First-principles data

Formula, Symmetry, Functional, VB1–VB2 splitting in the spin channel of the VBM [eV]
La2Fe2O3S2, I4/mmm, DFT (r2SCAN), 0.15
Cm2SeCl4, C2/c, r2SCAN+rVV10, 0.01